Simulation summary

## ScMgNO (P4/mmm), under 10 GPa
r²SCAN results
ΔV/V: -4.679 %

## Ni₃IrY₂ (R3̄m)
PBEsol results
lowest zone-center optical phonon frequency (negative if imaginary): 106.8 1/cm
phonon-limited in-plane resistivity ρ_ab at 300 K: 38.70 μΩ·cm
phonon-limited resistivity along the c axis at 300 K: 38.78 μΩ·cm
total EPC strength λ: 0.471
conduction-electron mean free path at 300 K: 3.421 nm